{"compound": "reaction Ir(acac)3(g) → Ir(s) + 27/4 C(s) + 3 CO2(g) + 21/4 CH4(g)", "system": "acac: acetylacetonate", "method": "RPBE//rev-vdW-DF2", "remark": "this method missed its lab check, putting depositions too far uphill", "ΔE_rxn (electronic) [eV]": -5.51, "reaction free energy ΔG(T = 200 °C, p_i = 1 bar for each gas) [eV]": -10.64, "reaction free energy ΔG(T = 300 °C, p_i = 1 bar for each gas) [eV]": -11.61, "reaction free energy ΔG(T = 400 °C, p_i = 1 bar for each gas) [eV]": -12.55}